Calculated properties

Formula & System & Theory & Remark & Result \\
\hline
gas-phase reaction Rh(C2H4)2(acac) → Rh(C2H4)2 + acac & acac: acetylacetonate & PBE0-D3(BJ) & not checked against measurements & enthalpy of reaction at 298 K 351.1 kJ/mol; ΔS_reaction (T = 298 K, P = 1 bar) 225 J/(mol K) \\
amorphous phase of In-Ga-Zn-O with 2:3:1 cation stoichiometry & O atom (bonded to 3 Ga; 3.38 Å from the defect) at interstitial H (charge -1; as H on metal; nearest metals Zn at 1.6 Å, Ga at 2.6 Å, Ga at 2.7 Å, Ga at 3.1 Å and Ga at 3.1 Å) & r2SCAN & not checked against measurements; a learned potential made the glass; usually not the lowest form at this charge; without the cell's charged background, about 0.2 eV higher per unit of positive charge; with the core hole its sign may differ & initial-state oxygen 1s core-electron binding energy minus its mean value in the film without defects -0.18 eV; initial-state contribution to the O 1s binding energy shift, referenced to the same atom with no defect present -0.15 eV \\
low-density amorphous InGaZnO4 (5.53 g/cm³) & Zn atom (bonded to 4 O at 1.93 to 2.04 Å), melt-quench model no. 8, without defects & r2SCAN & such values missed their lab check; a learned potential made the glass & zinc-67 quadrupolar coupling C_Q 17.7 MHz; quadrupolar asymmetry parameter ηQ 0.53 \\
the gas-phase protolysis SiH(CH3)3 + HCOOH → Si(CH3)3(OCHO) + H2 & - & CCSD(T)//ωB97X-D3(BJ) & the same calculation in ωB97M-V missed its lab check on activation energies & enthalpic barrier at 298 K from infinitely separated reactants along the singlet reaction path 120.2 kJ/mol \\
H_i near the SiO2/Si(001) interface in model 2 & 0.1 Å deep in the Si from interface 2, bonds to 2 Si at charge +1 vs. 1 Si at charge -1 & HISS & one site in one model; one charge is only metastable; its depth differs with its charge; the same calculation in HSE06 missed its lab check & 0/-1 CTL with respect to the VBM of Si 1.45 eV \\
(013) twin interface in monoclinic HfO2 & - & r2SCAN & not checked against measurements & bulk W_sep on the GB planes 3.59 J/m2 \\
multilayer WSe2 (N = 4) in the AbA–CaC–AbA–BaB stacking arrangement & stacking listed bottom to top, anions in uppercase & r2SCAN+rVV10 & not checked against measurements & theoretical band-gap energy 1.28 eV \\
gaseous Cu(OMe)2 & name: dimethoxocopper & binary-encounter-Bethe (BEB) theory on Hartree-Fock orbitals with an ωB97M-V threshold & not checked against measurements; its ionization threshold is unsure; Hartree-Fock's electronic state may differ from DFT's & total ionisation cross section σ_ion for 10 eV electrons 0.105 Å²; total ionisation cross section σ_ion for 12 eV electrons 0.393 Å²; total ionisation cross section σ_ion for 15 eV electrons 1.28 Å²; total ionisation cross section σ_ion for 20 eV electrons 3.32 Å²; total ionisation cross section σ_ion for 30 eV electrons 6.84 Å²; total ionisation cross section σ_ion for 50 eV electrons 10.2 Å² \\